{"formula": "Sc2AlBiO6", "sg": "R3", "xc": "PBEsol", "effective mass of electrons [mₑ]": 0.88}
{"formula": "monoclinic NaHTeO₄", "sg": "P2₁/c", "xc": "SCAN", "effective mass of electrons [mₑ]": 0.55}
{"formula": "orthorhombic ordered W₀.₇₅Mo₀.₂₅Te₂", "sg": "Pmm2", "case": "biaxially strained by +3% in the (010) plane, cell otherwise fixed", "xc": "PBE", "effective mass of electrons [mₑ]": 0.58}
{"formula": "tetragonal zirconia (ZrO₂)", "sg": "P4₂/nmc", "case": "+2.25% shear deformation between [110] and [001]", "xc": "PBE", "effective mass of electrons [mₑ]": 0.82}
{"formula": "orthorhombic HfSi₃O₈", "sg": "C222", "xc": "r2SCAN+D3(BJ)-ATM", "effective mass of electrons [mₑ]": 1.92}
{"formula": "trigonal ordered MoS₀.₂₅Se₁.₇₅", "sg": "P3m1", "case": "ε_biax = -0.5% in the (0001) plane", "xc": "PBE", "effective mass of electrons [mₑ]": 0.57}
{"formula": "Mg4Zn3O7", "sg": "R-3m", "case": "+1.5% uniaxial strain along [1-100]", "xc": "PBEsol", "effective mass of electrons [mₑ]": 0.33}
{"formula": "tetragonal barium peroxide", "case": "+3.6% shear deformation between [001] and [100]", "xc": "LAK", "effective mass of electrons [mₑ]": 0.58}
{"formula": "trigonal Al₂Ga₃InN₆", "sg": "P3m1", "xc": "PBE", "effective mass of electrons [mₑ]": 0.18}
{"formula": "Bi2FeAlO6", "sg": "R3", "case": "+1.5% biaxial strain in the (0001) plane, other dimensions held", "xc": "PBE", "remark": "doubtful", "effective mass of electrons [mₑ]": 7.47}
{"formula": "monoclinic ordered Sn₁.₅Ge₁.₅N₄", "sg": "C2", "case": "+0.5% [100] uniaxial strain", "xc": "GLLB-SC", "effective mass of electrons [mₑ]": 0.16}
{"formula": "ScAlO3", "sg": "I4/mcm", "xc": "WC", "effective mass of electrons [mₑ]": 1.17}
{"formula": "orthorhombic ordered In₀.₅Ga₀.₅S", "sg": "I222", "xc": "PBE", "remark": "doubtful: the gap is so narrow that the bands may be inverted", "effective mass of electrons [mₑ]": 0.38}
{"formula": "B-niobium pentoxide", "case": "+2% [010] uniaxial strain", "xc": "PBE", "effective mass of electrons [mₑ]": 1.23, "measured": "unstrained Nb2O5 (phase not stated): electron mass 3 m_e (density-of-states)"}
{"formula": "monoclinic ordered Ge₁.₅Si₁.₅N₄", "sg": "C2", "xc": "AM05", "effective mass of electrons [mₑ]": 0.39}
{"formula": "cubic TlScCs₂Cl₆", "sg": "Fm3̄m", "xc": "LDA", "effective mass of electrons [mₑ]": 1.28}
{"formula": "tetragonal Al₂InGaN₄", "sg": "P4/mmm", "case": "under an applied pressure of 2 GPa", "xc": "AM05", "effective mass of electrons [mₑ]": 0.26}
{"formula": "trigonal MoWS₂Se₂", "sg": "P3m1", "case": "ε_biax = -0.5% in the (0001) plane", "xc": "GFN1-xTB (tight binding)", "remark": "doubtful", "effective mass of electrons [mₑ]": 1.01}
{"formula": "monoclinic GaInSc₂S₆", "sg": "Cm", "case": "ε_biax = +2% in the (001) plane", "xc": "r2SCAN+rVV10", "effective mass of electrons [mₑ]": 0.82}
{"formula": "hexagonal AlGaIn₂O₆", "sg": "P6̄m2", "case": "-1.6% [0001] uniaxial strain", "xc": "SCAN", "effective mass of electrons [mₑ]": 0.24}
{"formula": "Bi2ScAlO6", "sg": "P4/mmm", "xc": "PBEsol", "effective mass of electrons [mₑ]": 0.15}
{"formula": "orthorhombic ordered Sn₀.₅Ge₀.₅O₂", "sg": "Pmn2₁", "case": "+1% [100] uniaxial strain", "xc": "PBE", "effective mass of electrons [mₑ]": 0.17}
{"formula": "rhombohedral Pt₂CsTe₃", "sg": "R3̄m", "xc": "PBEsol", "effective mass of electrons [mₑ]": 0.26}
{"formula": "Sc₂SeTe₂", "case": "2D slab, +2.4% in-plane uniaxial strain perpendicular to the shortest lattice vector, other dimensions fixed", "xc": "PBEsol", "remark": "doubtful", "effective mass of electrons [mₑ]": 0.52}
{"formula": "monoclinic InScYN₃", "sg": "C2/m", "case": "under an applied pressure of 12 GPa", "xc": "r²SCAN", "effective mass of electrons [mₑ]": 0.42}
{"formula": "tetragonal ordered Hf₀.₅Ti₀.₅O₂", "sg": "P4̄m2", "xc": "PBE", "remark": "doubtful", "effective mass of electrons [mₑ]": 1.12}
{"formula": "Sc2O2Se", "sg": "I4/mmm", "case": "at 15 GPa", "xc": "rev-vdW-DF2", "effective mass of electrons [mₑ]": 3.97}
{"formula": "monoclinic Ti₃SrBa₂O₉", "sg": "Cm", "case": "biaxially strained by +1% in the (001) plane, cell otherwise fixed", "xc": "PBE+U", "effective mass of electrons [mₑ]": 0.73}
{"formula": "monoclinic ordered Sn₀.₅Si₀.₅O₂", "sg": "P2₁", "case": "+2.4% [100] uniaxial strain", "xc": "PBEsol", "effective mass of electrons [mₑ]": 0.53}
{"formula": "monoclinic ordered MoSe₁.₂₅Te₀.₇₅", "sg": "Pm", "xc": "PBE+D3(BJ)", "remark": "doubtful", "effective mass of electrons [mₑ]": 0.69}
{"formula": "Mg2CaHgO4", "sg": "R3m", "case": "at 20 GPa", "xc": "PBE+D3(BJ)", "effective mass of electrons [mₑ]": 0.44}
{"formula": "tetragonal CdBaAsF", "sg": "P4/nmm", "case": "+2% [001] uniaxial strain", "xc": "rev-vdW-DF2", "effective mass of electrons [mₑ]": 0.19}